adsorbed Cu atom on the Al termination of C2/m CuAl(110), lowest-energy termination of the ideal cut, indices refer to the β = 125° cell by PBEsol + transition-state theory with r2SCAN vibrations (remark: the same calculation in r2SCAN missed its lab check on pure metals' adatoms; its lowest form is Cu on Al's site plus Al adatom; this ideal face wouldn't be stable in equilibrium) -> log10 of the defect's own diffusion coefficient in cm²/s at 300 °C (along [1-10]) -7.4, log10 of the surface mass-transport diffusivity δD in cm³/s at 100 °C (along [1-10], stoichiometric crystal) -21.7, log10 of the surface mass-transport diffusivity δD in cm³/s at 300 °C (along [1-10], stoichiometric crystal) -17.4, log10 of the surface mass-transport diffusivity δD in cm³/s at 400 °C (along [1-10], stoichiometric crystal) -16.2